Task: estimate the r2SCAN meta-GGA result for Cs5KS6 (space group Amm2).
Answer: mean distance from Cs to its 6 nearest neighbours 3.542 Å

Q: What does r2SCAN meta-GGA give for CsK5S6 (space group Amm2)?
A: The mean distance from Cs to its 6 nearest neighbours is 3.461 Å.